Task: estimate the DFT-LDA result for a Ga substitutional on B (site 4 of 4) in W3CrB4 (P1, no. 1) (1 of 16 replaced).
Answer: average DOS within approximately ±0.4 eV of the Fermi level 0.431 states/eV per atom

Q: What does MS-B86bl give for SrTaIr2Al (I-4m2)?
A: The average DOS within approximately ±0.4 eV of the Fermi level is 0.704 states/eV per atom.

Q: What does BEEF-vdW give for VNi2Te3 (P2_1/m, no. 11)?
A: The average DOS within approximately ±0.4 eV of the Fermi level is 0.704 states/eV per atom.

Q: What does HSE12s give for Ir4SeO7 (R-3, no. 148) (closely spaced dopants)?
A: The average DOS within approximately ±0.4 eV of the Fermi level is 0.496 states/eV per atom.

Q: What does DFT (r2SCAN) give for Nb2RhCo2 (P4/mbm)?
A: The average DOS within approximately ±0.4 eV of the Fermi level is 0.839 states/eV per atom.

Q: What does DFT (PBEsol) give for Cu4Ag2Al9 (C2, no. 5)?
A: The average DOS within approximately ±0.4 eV of the Fermi level is 0.316 states/eV per atom and the mixing enthalpy with respect to Immm Ag2Al3 and Immm Cu2Al3 is 15.50 meV/atom.

Q: What does r²SCAN+rVV10 give for a Ge substitutional on As in Ti3As (I-4, no. 82) (Ge doping level: 25%)?
A: The average DOS within approximately ±0.4 eV of the Fermi level is 0.830 states/eV per atom.

Task: estimate the HISS result for neutral interstitial Cu in Au5Ag2Cu (C2/m, no. 12) (supercell size: 32 atoms).
Answer: average DOS within approximately ±0.4 eV of the Fermi level 0.233 states/eV per atom

Q: What does r²SCAN+rVV10 give for Hf8Ni4As3P (Cm, no. 8)?
A: The average DOS within approximately ±0.4 eV of the Fermi level is 0.578 states/eV per atom.

Q: What does r²SCAN+rVV10 give for La4NiGa3 (Pmm2)?
A: The average DOS within approximately ±0.4 eV of the Fermi level is 0.912 states/eV per atom.

Q: What does DFT (PBEsol) give for LaCu2O4 (I41/a)?
A: The average DOS within approximately ±0.4 eV of the Fermi level is 0.401 states/eV per atom, the DOS spin polarization near E_F is 9.75 % and the highest spin moment of any atom is 0.224 μ_B.

Q: What does HISS give for a Sb substitutional on Ta in TaSn3S7Se (P3m1, no. 156) (1 of 4 replaced)?
A: The average DOS within approximately ±0.4 eV of the Fermi level is 0.099 states/eV per atom.

Task: estimate the hybrid DFT (HSE06) result for V5GaB2 (I4/mcm, no. 140).
Answer: average DOS within approximately ±0.4 eV of the Fermi level 0.391 states/eV per atom

Task: estimate the hybrid DFT (HSE06) result for an As substitutional on Te in AgCu2SbTe4 (I-42m, no. 121) (1 of 20 replaced).
Answer: average DOS within approximately ±0.4 eV of the Fermi level 0.226 states/eV per atom

Q: What does hybrid DFT (HSE06) give for a Cu substitutional on Co in L21 MnCo2Al (1 of 16 replaced)?
A: The average DOS within approximately ±0.4 eV of the Fermi level is 0.451 states/eV per atom, the DOS spin polarization near E_F is -30.94 %, the net spin magnetisation per cell is 42.45 μ_B and the highest spin moment of any atom is 3.525 μ_B.

Q: What does r²SCAN+rVV10 give for ZrMnRh2 (P4/mmm, no. 123) (remark: not the ground state)?
A: The average DOS within approximately ±0.4 eV of the Fermi level is 0.288 states/eV per atom, the DOS spin polarization near E_F is -36.97 % and the highest spin moment of any atom is 4.171 μ_B.